Simulation summary

crystal & space group & method & surface energy per unit area [J m⁻²] \\
\hline
(312) Cu(NH3)Cl surface & I2_13 & r2SCAN+rVV10 & 0.2 \\
(211) Tc3Fe13 surface & Amm2 & r²SCAN & 2.7 \\
(100) BaZnSbF surface & P4/nmm & r2SCAN+rVV10 & 0.7 \\
(331) Pd7Ag surface & Fm-3m & r²SCAN & 1.7 \\